Q: What does r²SCAN give for PrLuO3 perovskite?
A: The phononic thermal conductivity κph parallel to the crystallographic a axis at 300 K from the BTE at the r2SCAN level is 2.74 W/m-K, the κL along b at 300 K (r2SCAN, phonon BTE) is 2.72 W/m-K, the κL,c(300 K) from DFT (r2SCAN) + phonon BTE is 2.49 W/m-K, the r2SCAN BTE mean free path Λ50 at 50% thermal conductivity accumulation at 300 K is 40.5 nm, the isotopically pure average lattice thermal conductivity at 300 K (r2SCAN, BTE) is 2.66 W/m-K and the four-phonon contribution to the total scattering rate of heat-carrying phonons at 300 K (BTE, r2SCAN) is 18.6 %.